An O atom (of a hydroxyl; neighbours In at 2.15 Å (which has 6 O), In at 2.25 Å (6 O), In at 2.27 Å (6 O); H at 0.992 Å; 0.99 Å from the defect) at interstitial H (charge +1; as a hydroxyl; nearest metals In at 2.6 Å, In at 2.6 Å, In at 2.6 Å, In at 2.7 Å and In at 2.8 Å) in glassy In₂O₃ was studied in LAK with a full core hole on r²SCAN geometries (remark: such values missed their lab check; a learned potential made the glass), where its shift of the onset of the O K-edge absorption (relative to the same atom without the defect) equals 2.30 eV and its shift of the centroid of the O K-edge absorption (relative to the same atom without the defect) equals 1.25 eV.
Within r2SCAN, diffusion of interstitial Na in Ni₂Si (No. 62) (lattice parameters b < a < c) (remark: not checked against measurements; the whole cell distorts, so it may depend on the cell's size) is found to have a migration barrier (along [010]) of 1.40 eV, a migration barrier (in all three dimensions) of 1.90 eV and a solution energy at the highest saddle (against bulk Na) of 6.73 eV.
the reaction SiI2* → SiI* + I* on Si-terminated TaSi2(10-12) precovered with 15.7 Si per nm² (1.53 nm² cell) was studied in r²SCAN+rVV10//rev-vdW-DF2 (remark: not checked against measurements; the surface itself rearranges; the layer rearranges into a lower form than its reference; the layer is metastable), where its reaction energy (each species adsorbed separately) equals -0.42 eV.
the polar Pca2₁ phase of HfO₂ with 6.25 cat.% Gd and compensating vacancies on 1.56% of O sites ((111)-oriented film at +3% epitaxial strain, biaxial, one Hf₃₀Gd₂O₆₃ special quasirandom structure, uniform switching through the Pbcm phase, oxygen ions passing through the cation planes) was studied in HSE06 on r²SCAN+rVV10 geometries (remark: 4f levels left out), where its theoretical band gap (at the transition state) equals 4.98 eV.
Within HISS, V_O near the SiO₂/Si₀.₇₅Ge₀.₂₅(110) interface, Si₀.₇₅Ge₀.₂₅ strained to Si (d = 3.4 Å from interface 2 into a-SiO₂, local coordination 2 × Si) (remark: one site in one model; one charge is only metastable; its rebonding leaves an atom further out short of a bond; the same calculation in HSE06 missed its lab check) is found to have a transition level above valence band of Si0.75Ge0.25 (+2/0) of -0.26 eV.
Within HSE06 (partly with r²SCAN force constants) + T-matrix and Boltzmann transport, interstitial Cu in rutile SnO2 (P42/mnm) (charge +2, 1 unpaired electron, no free-carrier scattering, 1e20 defects/cm³, 300 K, relaxation-time approximation) (remark: the same calculation in r2SCAN missed its lab check on dopants that give free carriers; the defect's scattering is probably a little low; leaves out scattering by the defect's spin or reorientation) is found to have a phonon frequency (below which 50% of the heat is carried) of 2.5 THz and a phonon mean free path (below which 50% of the heat is carried) of 75 nm.
interstitial H in amorphous In-Si-Zn-O with an In:Si:Zn atomic ratio of 3:1:2 (site average) was studied in DD-PBE0 (remark: a learned potential made the glass; not checked against measurements), where its transition level below conduction band (+1/-1, counting only the hydride at -1) equals -0.38 eV.
solid Fe(C5H4Br)2 (C5H4Br has SMILES Brc1ccc[cH-]1) (molecular crystal, P21, Z = 2 (primitive cell)) was studied in rev-vdW-DF2, where its density equals 2.358 g/cm³, its lattice constant along the unique axis equals 10.003 Å and its lowest optical phonon wavenumber at Γ equals 27 cm-1.
Within transition-state theory with Eckart tunneling on ωB97M-V//ωB97X-D3(BJ), the vapor-phase oxidative addition (OA) step RhH(PF₃)₃ + H₂O → RhH₂(OH)(PF₃)₃ (remark: this method missed its lab check on rates; may be far slower at low pressure) is found to have a log10 of the rate constant in cm³ molecule⁻¹ s⁻¹ (100 °C, high-pressure limit) of -32.5, a log10 of the rate constant in cm³ molecule⁻¹ s⁻¹ (200 °C, high-pressure limit) of -28.6, a log10 of the rate constant in cm³ molecule⁻¹ s⁻¹ (300 °C, high-pressure limit) of -26.0 and a log10 of the rate constant in cm³ molecule⁻¹ s⁻¹ (400 °C, high-pressure limit) of -24.1.
an In vacancy close to the interface between Al₂O₃ and the cation-terminated (001) surface of In₀.₅Ga₀.₅As (in In₀.₅Ga₀.₅As, 0.3 Å from Al₂O₃/In₀.₅Ga₀.₅As interface 2, lower cation-terminated In₀.₅Ga₀.₅As(001) face, site coordinated by 2 As and 3 O) was studied in HSE06 (remark: one site in one model; one charge is only metastable; the defect moves or rebonds away from this site; includes a wider rearrangement of the stack; not converged with the cell's size; this method missed its lab check; includes rebonding), where its mass-weighted displacement ΔQ between the charge states (+1/0) equals 39.6 amu^½ Å.
the Pd(111)/w-Zn₀.₆₇Mg₀.₃₃O(0001)/Pd(111) capacitor in short circuit (8 cation planes, zigzag-chain ordered alloy of the minority cation, fcc Pd clamped to the film's in-plane lattice parameter, abrupt single-domain supercell, at the interface facing the tail of P) was studied in r²SCAN+rVV10 (remark: not checked against measurements), where its areal density of contacts from the film's Mg to the electrode's Pd equals 11.0 per nm², its shortest length of contacts from the film's Mg to the electrode's Pd equals 3.10 Å and its mean length of contacts from the film's Mg to the electrode's Pd equals 3.11 Å.
An Au_Hf center in CdI2-type HfS₂ was studied in DD-RSH-CAM (remark: this charge state isn't settled), where its distance from the Au atom to its nearest neighbour, S (charge -3) equals 2.32 Å and its displacement of the Au atom from the lattice site (charge -3) equals 1.44 Å.
Within r²SCAN+rVV10, the Al(111)/w-Al₀.₆₇Sc₀.₃₃N(0001)/Al(111) capacitor in short circuit (8 cation planes thick, ordered alloy with zigzag chains of the rarer cation, fcc Al strained to fit the film, abrupt single-domain model, polarized from bottom to top, with one N vacancy in the outermost layer at the bottom interface, one per 55 Å², neutral cell, planes counted from the interface that the polarization points away from) (remark: not checked against measurements; an electrode reconstructed) is found to have a density of states at the Fermi level in cation plane 1 of 0.050 per eV per cation, a density of states at the Fermi level in cation plane 2 of 0.0049 per eV per cation, a density of states at the Fermi level in cation plane 3 of 0.00076 per eV per cation, a density of states at the Fermi level in cation plane 4 of 0.00013 per eV per cation, a density of states at the Fermi level in cation plane 5 of 0.00016 per eV per cation and a density of states at the Fermi level in cation plane 6 of 0.00089 per eV per cation.
Within r2SCAN, N on O's site near the interface of SiO2 on the polar faces of 4H-SiC (0.9 Å into the amorphous SiO2 from interface 1, the Si face, (0001), of 4H-SiC against SiO2, at a site bonded to 2 Si, Fermi level at the VBM of 4H-SiC, against N2 molecules and O2 molecules) (remark: one site in one model; not checked against measurements) is found to have a formation energy (charge 0) of 5.24 eV and a formation energy (charge -1) of 5.94 eV.
Within rev-vdW-DF2, the band of the antisymmetric Si-O stretch of OH bonded to Si (mixed with the bend of OH bonded to Si; one mode per cell) at the reacting site before the step O-H* + HfCl4 → O-HfCl3* + HCl on amorphous SiO₂ surface carrying 4.1 × 10¹⁴ OH/cm² (lateral cell size 1.5 nm²) (remark: not checked against measurements; one small patch, and a learned potential made the glass) is found to have an infrared intensity (per cell, field normal to the surface) of 6.4 km/mol.
Within LAK on r²SCAN geometries, an O atom (neighbours Ga at 1.87 Å (which has 4 O), In at 2.11 Å (5 O), In at 2.19 Å (6 O); 2.53 Å from the defect) at an O vacancy (charge +2; the missing O was bonded to 3 Ga; nearest metals Ga at 1.9 Å, Ga at 2.2 Å, Ga at 2.6 Å, In at 2.8 Å and Ga at 3.1 Å) in In-Ga-O in the amorphous phase (In:Ga at. ratio 1:2) (remark: such values missed their lab check; a learned potential made the glass; includes a lasting rearrangement of the glass) is found to have a quadrupole coupling C_Q of ¹⁷O of 4.20 MHz and a field-gradient asymmetry η of 0.22.
Within DD-PBE0 on HSE06 geometries, an Au_Si center in zinc-blende SiC (S = 1/2 defect in 3C, Q = +2, ~C_3v) is found to have a net spin on all the Au atoms of 0.18 electrons, a net spin on all the C atoms of 0.74 electrons and a net spin on all the Si atoms of 0.08 electrons.
an unsupported w-GaN(101̄0) film (P6_3mc, 6 cation layers) (pristine surface, (2×1) cell) was studied in one-shot HSE06 on r²SCAN+rVV10 orbitals and geometries (remark: not checked against measurements; the k-mesh can miss a band edge), where its electron affinity (from the bulk band edge, mean of both faces) equals 3.44 eV.
Within DD-PBE0 on HSE06 geometries, La on Zr's site next to interstitial H in ZrSiO4 (I41/amd) (charge +1, spin 1/2, about C1 symmetry, nucleus: La with 8 O at 2.29 to 2.58 Å, part of the defect, 2.58 Å from the atom with the most spin) (remark: this charge is never the stable one; the isotropic part lacks core polarization) is found to have an isotropic ¹³⁹La hyperfine coupling a of -6.28 MHz and an axial ¹³⁹La hyperfine coupling b (A∥ = a + 2b) of 20.2 MHz.
Within r²SCAN-D4/SMD//B3LYP-D4 with no outer waters, the aqueous conversion of [CuI2(H2O)3] (square pyramidal, doublet) to [CuI2(H2O)2] (square planar, doublet) (liquid water as the balancing species) (remark: not checked against measurements) is found to have a standard Gibbs energy change at 25 °C of 2.5 kJ/mol.
A Ga atom (bonded to 4 O; 2.75 Å from the defect) at an O vacancy (charge +2; the missing O was bonded to 3 Ga; nearest metals Ga at 1.9 Å, Ga at 2.4 Å, Ga at 2.7 Å, Ga at 3.0 Å and Ga at 3.2 Å) in glassy Ga₂O₃ was studied in r2SCAN (remark: such values missed their lab check; a learned potential made the glass), where its quadrupole coupling C_Q of ⁷¹Ga equals -9.4 MHz and its field-gradient asymmetry η equals 0.64.
a free-standing (101) film of 8 cation layers cut from polar orthorhombic (Pca21) Hf0.5Zr0.5O2 (polar axis c, Hf and Zr in alternate planes, with 1 × (3 O replaced by 2 N) on each face per 37 Å² cell, faces named by its polarization as cut) was studied in r²SCAN+rVV10 (remark: not checked against measurements; the film left that phase as it relaxed, and what it became depends on the search), where its mean bond length of N bound to 4 cations (inside the film) equals 2.15 Å and its mean Bader charge of N bound to 4 cations (inside the film) equals -1.66 e.
Within r²SCAN+rVV10, a C atom (in C4H10AlO; bonded to H, O and 2 C) of the adsorbed product of the step AlMe2(OiPr) → AlMe(OiPr)* + Me* on Ge(100)-p(2×2) (clean, buckled dimers) (adsorbate coverage of 0.78 per nm²) (remark: the product may have lower forms) is found to have a bond length C-H of 1.10 Å, a bond length C-O of 1.46 Å, a bond length C-C of 1.51 Å and a height above the adsorbate-free surface's top heavy atom of 2.2 Å.
An O atom (bonded to 4 In; 3.37 Å from the defect) at an O vacancy holding two H (charge 0; as two H on metals; the missing O was bonded to 3 In and 1 Ga; nearest metals Ga at 2.1 Å, In at 2.2 Å, In at 2.2 Å, In at 2.3 Å and In at 3.6 Å) in In-Ga-O in the amorphous phase (In:Ga at. ratio 3:1) was studied in HSE06 on r²SCAN geometries (remark: such values missed their lab check; a learned potential made the glass), where its quadrupole coupling C_Q of ¹⁷O equals -1.96 MHz.
Within ωB97X-D3(BJ), the post-reactive complex for AlH(CH₃)₂ + SiF₄ → AlH(CH₃)F + SiF₃CH₃ (ligand exchange, gas phase) (singlet state) is found to have a Si-C distance (bond that the reaction forms) of 1.82 Å and a Si-C Mayer bond order (bond that the reaction forms) of 1.21.
CH adsorbed on the Ir(211) surface precovered with 3.7 × 10^14 O atoms/cm² (simulation cell of 1.09 nm² in the surface plane) was studied in RPBE//rev-vdW-DF2 (remark: the same calculation in rev-vdW-DF2 missed its lab check on clean surfaces), where its formation energy (against CH4(g) and H2(g)) equals 1.19 eV and its change in adsorption energy from the clean surface (positive if weaker) equals 0.38 eV.
antimony-doped diamond (Fd-3m, 1.56% of C sites substituted, 2.8×10²¹ cm⁻³) (regularly spaced neutral dopants, constrained to the pristine r2SCAN cell, no SO coupling) was studied in LAK on r²SCAN geometries (remark: the same calculation in HSE06 missed its lab check), where its theoretical change in the band gap (undoped host with as many electrons in jellium) equals -0.015 eV, its optical effective mass (undoped host with as many electrons in jellium) equals 0.430 m_e and its unscreened plasma energy (undoped host with as many electrons in jellium) equals 2.98 eV.
A Cu_In center in ZB InP was studied in DD-RSH-CAM (remark: a charge may not be stable; a further charge may be stable; this method missed its lab check), where its lowest stable charge equals -2 e.
A Ti vacancy (in the electrode's outer plane against the amorphous HfO2; nearest its centre are N at 2.1 Å, N at 2.2 Å and N at 2.2 Å) in a stack of amorphous HfO2 and amorphous SiO2 between TiN(001) electrodes with 1.7 more O per nm² was studied in PBEsol on r²SCAN geometries (remark: atoms' shifts narrowly missed their lab check; one small model of the interface; the stack has a lower, rebuilt form), where its initial-state Ti 2p binding-energy shift caused by the defect (mean over 2 atoms 2.9 Å from the defect's centre) equals -0.04 eV, its initial-state Ti 2p binding-energy shift caused by the defect (one atom 3.0 Å from the defect's centre, the lower in value of 2 sorts there) equals -0.06 eV, its initial-state Ti 2p binding-energy shift caused by the defect (mean over 2 atoms 3.0 Å from the defect's centre, the higher in value of 2 sorts there) equals 0.03 eV, its initial-state Hf 4f binding-energy shift caused by the defect (one atom 3.0 Å from the defect's centre) equals -0.29 eV, its initial-state Hf 4f binding-energy shift caused by the defect (one atom 3.2 Å from the defect's centre) equals -0.19 eV and its initial-state O 1s binding-energy shift caused by the defect (one atom 3.5 Å from the defect's centre) equals -0.07 eV.
Within r²SCAN+rVV10, a bilayer of GaSe-type Ga2SSe (Se-Ga-Ga-S from the bottom) on ZrS2 with its upper layer shifted 5/6 of the cell's long diagonal from AbC CaaC stacking (site letters ordered from the bottom, upper-case letters for anions, strained to a shared in-plane lattice, AbC AbbA configuration at 1/3) (remark: not checked against measurements) is found to have an energy relative to AbC AbbA stacking of 45.21 meV per unit cell, an interlayer spacing between the facing atomic planes of 3.487 Å and an electrostatic potential step (vacuum above minus below) of -106.4 mV.
the aqueous cleavage of the Hf-N bond of HfF3-NHHf(OH)3 (a cluster model of the oxidised surface of a nitride of Hf) by H2O2 (keeping its O-O bond) (3 further explicit waters, etchant at 1 mol/L, a path on which the metal first binds the new group) was studied in PBE0-D3(BJ)/SMD//B3LYP-D4 (remark: this method missed its lab check; includes the metal's uptake of water; the metal may hold too few waters; forms with a further bridge, which can be much lower, were left out), where its Gibbs energy of the product complex relative to the separated reactants (25 °C) equals -234.0 kJ/mol.
interstitial O in amorphous In-Ga-Zn-O with an In:Ga:Zn atomic ratio of 3:1:2 was studied in DD-PBE0 (remark: a learned potential made the glass; not checked against measurements; it may sooner change its charge at most sites; a lower hop is often missed), where its standard deviation over sites of the lowest single-hop barrier (charge 0, the O-O bond passes to another pair of O) equals 0.24 eV.